Simulation summary

## Ga2Al4O9 in P-3c1, No. 165
r2SCAN meta-GGA results
Raman shift Δν̃ of the most intense peak: 755 cm-1
percent area of the most intense Raman band: 27
absolute Raman efficiency of the dominant peak: 9.5 ×10⁻⁹ per cm per sr
Raman efficiency summed over all modes: 35 ×10⁻⁹ per cm per sr
orientationally averaged clamped-ion permittivity: 3.35

## zinc silicofluoride in R-3, No. 148
r2SCAN meta-GGA results
Raman shift Δν̃ of the most intense peak: 202 cm-1
percent area of the most intense Raman band: 54
absolute Raman efficiency of the dominant peak: 20 ×10⁻⁹ per cm per sr
Raman efficiency summed over all modes: 37 ×10⁻⁹ per cm per sr
orientationally averaged clamped-ion permittivity: 2.09

## Ag2Cu2TiS4 in I-42m, No. 121
r2SCAN meta-GGA results
Raman shift Δν̃ of the most intense peak: 397 cm-1
percent area of the most intense Raman band: 35
absolute Raman efficiency of the dominant peak: 3700 ×10⁻⁹ per cm per sr
Raman efficiency summed over all modes: 10000 ×10⁻⁹ per cm per sr
orientationally averaged clamped-ion permittivity: 7.33

## BiGaO2S in P4mm, No. 99
r2SCAN meta-GGA results
Raman shift Δν̃ of the most intense peak: 167 cm-1
percent area of the most intense Raman band: 31
absolute Raman efficiency of the dominant peak: 750 ×10⁻⁹ per cm per sr
Raman efficiency summed over all modes: 2400 ×10⁻⁹ per cm per sr
orientationally averaged clamped-ion permittivity: 6.43

## BaPt2S3 in P4_12_12, No. 92
r2SCAN meta-GGA results
Raman shift Δν̃ of the most intense peak: 96 cm-1
percent area of the most intense Raman band: 26
absolute Raman efficiency of the dominant peak: 620 ×10⁻⁹ per cm per sr
Raman efficiency summed over all modes: 2400 ×10⁻⁹ per cm per sr
orientationally averaged clamped-ion permittivity: 7.66

## SnNb2O6 in C2/c
r2SCAN meta-GGA results
Raman shift Δν̃ of the most intense peak: 782 cm-1
percent area of the most intense Raman band: 38
absolute Raman efficiency of the dominant peak: 4300 ×10⁻⁹ per cm per sr
Raman efficiency summed over all modes: 11000 ×10⁻⁹ per cm per sr
orientationally averaged clamped-ion permittivity: 6.22

## InGaN2 in I-42d, No. 122
r2SCAN meta-GGA results
Raman shift Δν̃ of the most intense peak: 498 cm-1
percent area of the most intense Raman band: 39
absolute Raman efficiency of the dominant peak: 580 ×10⁻⁹ per cm per sr
Raman efficiency summed over all modes: 1500 ×10⁻⁹ per cm per sr
orientationally averaged clamped-ion permittivity: 6.98

## scandium orthoaluminate perovskite in Pnma, No. 62
r2SCAN meta-GGA results
Raman shift Δν̃ of the most intense peak: 242 cm-1
percent area of the most intense Raman band: 15
absolute Raman efficiency of the dominant peak: 36 ×10⁻⁹ per cm per sr
Raman efficiency summed over all modes: 250 ×10⁻⁹ per cm per sr
orientationally averaged clamped-ion permittivity: 4.11